Calculated properties

the gas-phase dissociation SiMe2(tBu) → SiMe2 + tBu was studied in B2GP-PLYP-D3(BJ)//ωB97X-D3(BJ) (remark: not checked against measurements), where its bond dissociation energy at 0 K equals 2.31 eV.
the gas-phase dissociative ionization e⁻ + BMe3(NMe3) → BMe2(NMe3) + CH3⁺ + 2 e⁻ was studied in ωB97M-V//ωB97X-D3(BJ) (remark: not checked against measurements), where its thermochemical threshold energy at 0 K equals 13.88 eV.
A Zn atom (bonded to 4 O; 2.75 Å from the defect) at an O vacancy holding one H (charge -1; as H on metal; the missing O was bonded to 1 In and 2 Ga; nearest metals Ga at 1.6 Å, Ga at 1.8 Å, In at 2.3 Å, Zn at 3.2 Å and Zn at 3.2 Å) in amorphous InGaZnO4 of low density (4.75 g/cm³) was studied in r2SCAN (remark: not checked against measurements; a learned potential made the glass; metals trap two of the electrons, and in HSE06 such forms are almost never as stable as charge +1; without the cell's charged background, about 0.2 eV higher per unit of positive charge; with the core hole its sign may differ), where its initial-state Zn 1s binding-energy shift (relative to its element's mean in the defect-free film) equals 0.04 eV and its initial-state Zn 1s binding-energy shift (relative to the same atom without the defect) equals -0.04 eV.
gaseous IrO4 (name: iridium tetroxide) was studied in ωB97M-V//ωB97X-D3(BJ), where its O 2p share of the orbital emptied by vertical ionization equals 66 %, its Ir 5d share of the orbital emptied by vertical ionization equals 33 % and its root-mean-square radius of the orbital emptied by vertical ionization equals 1.6 Å.